{"formula": "a-In-Zn-O (cation ratio In:Zn = 1:5)", "case": "Zn atom (bonded to 3 O; to 4 O without the defect; 2.28 Å from the defect) at an O vacancy holding one H (charge +1; as H on metal; the missing O was bonded to 1 In and 3 Zn; nearest metals In at 2.0 Å, Zn at 2.1 Å, Zn at 2.3 Å, Zn at 3.1 Å and Zn at 3.2 Å)", "xc": "HSE06 on r²SCAN geometries", "remark": "such values missed their lab check; a learned potential made the glass", "quadrupole coupling C_Q of ⁶⁷Zn [MHz]": 43.6}